Computed values

C2H8Cl2MnN4O2 (space group No. 45) by r2SCAN+rVV10 => √⟨u²⟩ per Cartesian component for Mn at 298 K 0.131 Å, √⟨u²⟩ per Cartesian component for C at 298 K 0.137 Å, √⟨u²⟩ per Cartesian component for O at 298 K 0.149 Å, √⟨u²⟩ per Cartesian component for N at 298 K 0.177 Å, √⟨u²⟩ per Cartesian component for H at 298 K 0.222 Å, √⟨u²⟩ per Cartesian component for Cl at 298 K 0.141 Å
SrRhTeO6 (space group P312) by r²SCAN => √⟨u²⟩ per Cartesian component for Sr at 298 K 0.087 Å, √⟨u²⟩ per Cartesian component for Rh at 298 K 0.065 Å, √⟨u²⟩ per Cartesian component for Te at 298 K 0.065 Å, √⟨u²⟩ per Cartesian component for O at 298 K 0.090 Å